Simulation summary

Au1 Ir3 Y4 (P4/mmm, #123), uniaxial [100] strain of +3%
functional: MACE-MPA-0 (machine-learned potential)
mean atomic volume: 21.3 Å³ per atom